Computed values

transition-state theory on optB88-vdW//r2SCAN+rVV10 (no better than guessing on published processes) predicts that the initial uptake of (benzene)(1,3-cyclohexadiene)ruthenium with no inhibitor on clean Ru(0001) surface versus an a-SiO2 surface with 4.1 OH groups per nm² (precursor partial pressure 10 Pa) (remark: r2SCAN+rVV10 missed its lab check on sticking probabilities; first steps on ideal surfaces, not a film's selectivity; one patch of a glass that a learned potential made; the limits are for a further step that takes 1 s or no time; the slab has a lower form; this approach missed its lab check on selectivity; uptake on Ru(0001) may be too high; uptake on SiO2 may be too low) has a lower limit of log10 of the uptake rate on Ru(0001) over that on SiO2 (150 °C) of 0.0, a lower limit of log10 of the uptake rate on Ru(0001) over that on SiO2 (250 °C) of 0.6, a lower limit of log10 of the uptake rate on Ru(0001) over that on SiO2 (350 °C) of 1.3, a upper limit of log10 of the uptake rate on Ru(0001) over that on SiO2 (150 °C) of 1.1, a upper limit of log10 of the uptake rate on Ru(0001) over that on SiO2 (250 °C) of 4.5 and a upper limit of log10 of the uptake rate on Ru(0001) over that on SiO2 (350 °C) of 6.9.